monoclinic ZrO2, palladium on the zirconium site, spin state with total moment 0 μB for defect charge -2 and 1 μB for defect charge -3; HISS (remark: the host also self-traps holes; such values missed their lab check); vertical emission energy for radiative capture of a hole by the defect in charge state -3: 3.28 eV
gallium zinc oxide (amorphous, 2 Ga per 1 Zn), O atom (bonded to 2 Ga and 1 Zn; 3.27 Å from the defect) at interstitial H (charge -1; as H on metal; nearest metals Zn at 1.6 Å, Zn at 1.7 Å, Zn at 2.8 Å, Ga at 3.0 Å and Zn at 3.1 Å); DFT-r2SCAN (remark: such values missed their lab check; a learned potential made the glass; usually not the lowest form at this charge); ¹⁷O QCC (C_Q): 5.09 MHz; EFG asymmetry parameter η: 0.87